DFT results

[DFT-r2SCAN] MoNiPt2 (No. 59): 4d-projected local density of states at the Fermi level per eV per molybdenum atom = 1.50, 3d-projected local density of states at the Fermi level per eV per nickel atom = 0.73, 5d-projected local density of states at the Fermi level per eV per platinum atom = 0.49